formula, method, remark, high-frequency dielectric constant ε_∞, static relative permittivity
non-crystalline Ge16S84, r2SCAN+rVV10, a learned potential made the glass, 4.41, 5.24
non-crystalline (Al2O3)0.515(MgO)0.333(SiO2)0.152, r2SCAN+rVV10, a learned potential made the glass, 2.75, 8.20
non-crystalline (In2O3)0.429(SnO2)0.343(SiO2)0.229, r2SCAN+rVV10, a learned potential made the glass, 3.99, 13.4
non-crystalline (ZrO2)0.475(Al2O3)0.13(HfO2)0.203(SiO2)0.192, r2SCAN+rVV10, a learned potential made the glass, 3.85, 15.0
non-crystalline Hf0.58Sr0.42O0.874N0.471, r2SCAN+rVV10, a learned potential made the glass, 4.44, 16.4
non-crystalline (SnO2)0.691(In2O3)0.212(ZnO)0.097, r2SCAN+rVV10, a learned potential made the glass, 4.36, 17.1
non-crystalline (ZrO2)0.649(HfO2)0.27(Al2O3)0.081, r2SCAN+rVV10, a learned potential made the glass, 4.37, 20.1
non-crystalline Ge32Te20S48, r2SCAN+rVV10, a learned potential made the glass, 7.07, 12.2
amorphous Ge16Sb13Se71, r2SCAN+rVV10, a learned potential made the glass, 7.48, 11.7
non-crystalline (In2O3)0.628(Ga2O3)0.142(MgO)0.23, r2SCAN+rVV10, a learned potential made the glass, 4.28, 15.8
non-crystalline (SnO2)0.52(ZnO)0.48, r2SCAN+rVV10, a learned potential made the glass, 4.23, 14.3
non-crystalline (Al2O3)0.399(SiO2)0.322(MgO)0.28, r2SCAN+rVV10, a learned potential made the glass, 2.64, 7.89
amorphous Al56B22Y22 oxide, r2SCAN+rVV10, a learned potential made the glass, 2.99, 10.1
amorphous Al69Si26B5 oxide, r2SCAN+rVV10, a learned potential made the glass, 2.59, 6.61
amorphous Ta71Zr18Al6Si5 oxide, r2SCAN+rVV10, a learned potential made the glass, 4.09, 18.9
non-crystalline (ZnO)0.705(SnO2)0.259(Al2O3)0.036, r2SCAN+rVV10, a learned potential made the glass, 4.11, 13.4
non-crystalline (HfO2)0.464(Al2O3)0.19(ZrO2)0.345, r2SCAN+rVV10, a learned potential made the glass, 4.06, 17.7
non-crystalline Al0.54B0.26Si0.2O0.64N0.64, r2SCAN+rVV10, a learned potential made the glass, 3.35, 8.03
non-crystalline (HfO2)0.79(TiO2)0.12(ZrO2)0.09, r2SCAN+rVV10, a learned potential made the glass, 4.66, 24.4
amorphous In76Si13Sn6W5 oxide, r2SCAN+rVV10, a learned potential made the glass, 4.12, 14.5
amorphous As24S76, r2SCAN+rVV10, a learned potential made the glass, 5.68, 7.19
non-crystalline Al0.58Si0.42O1.286N0.282, r2SCAN+rVV10, a learned potential made the glass, 2.80, 7.02
amorphous Ta52Ge48 oxide, r2SCAN+rVV10, a learned potential made the glass, 3.55, 12.1
amorphous Si22Zr18Zn6Te54 oxide, r2SCAN+rVV10, a learned potential made the glass, 3.75, 14.2
non-crystalline (HfO2)0.749(Al2O3)0.17(ZrO2)0.082, r2SCAN+rVV10, a learned potential made the glass, 4.02, 18.3
non-crystalline (Ta2O5)0.5(Nb2O5)0.35(La2O3)0.15, r2SCAN+rVV10, a learned potential made the glass, 4.36, 21.2
non-crystalline (SiO2)0.974(B2O3)0.026, r2SCAN+rVV10, a learned potential made the glass, 2.17, 3.87
non-crystalline Si0.7Ba0.2Y0.1O1.361N0.259, r2SCAN+rVV10, a learned potential made the glass, 2.86, 8.54
non-crystalline (TiO2)0.88(HfO2)0.12, r2SCAN+rVV10, a learned potential made the glass, 5.47, 28.2
amorphous Hf70Si30 oxynitride with 50% N, r2SCAN+rVV10, a learned potential made the glass, 5.12, 19.3
non-crystalline (ZnO)0.802(In2O3)0.198, r2SCAN+rVV10, a learned potential made the glass, 4.49, 14.7
non-crystalline (HfO2)0.644(La2O3)0.13(SrO)0.124(SiO2)0.102, r2SCAN+rVV10, a learned potential made the glass, 3.98, 19.6